Simulation summary

PdMnP (No. 129) by PBEsol -> magnetic moment per atom 0.6 Bohr magnetons per atom
IrMnTaTi (No. 216), (110) slab, 4.3 Å film by r2SCAN (remark: doubtful) -> magnetic moment per atom 0.3 Bohr magnetons per atom
Ni₂CoRu (No. 187), (112̄0) slab, 6.4 Å film by PBEsol -> magnetic moment per atom 0.8 Bohr magnetons per atom
Co₂SrPAs (No. 107), (100) slab, 3.8 Å film by PBEsol (remark: doubtful) -> magnetic moment per atom 0.2 Bohr magnetons per atom
Pd₃Au₄Fe₂ (No. 12) by HSE03 -> magnetic moment per atom 0.8 Bohr magnetons per atom
CoRh₄ (No. 12) by WC -> magnetic moment per atom 0.4 Bohr magnetons per atom
LaCoSb2 (P4/nmm), (101) surface, 11.9 Å film by PBEsol -> magnetic moment per atom 0.1 Bohr magnetons per atom
CrBr2 (P42/mnm), (001) surface, 9.4 Å film by HISS -> magnetic moment per atom 1.3 Bohr magnetons per atom
FeNiCu2 (P4mm), (110) surface, 3.5 Å film by r2SCAN -> magnetic moment per atom 1.0 Bohr magnetons per atom
Rb2PuCl6 (P-3m1), (10-10) surface, 6.3 Å film by HSE06 -> magnetic moment per atom 0.4 Bohr magnetons per atom
Fe₂PVO₇, slab cut parallel to the (010) plane, about 8 Å thick ({11-20} on the underlying hexagonal axes) by r2SCAN -> magnetic moment per atom 0.7 Bohr magnetons per atom
paramontroseite vanadium dioxide, (100) slab, 18.5 Å film by r2SCAN+rVV10 -> magnetic moment per atom 0.3 Bohr magnetons per atom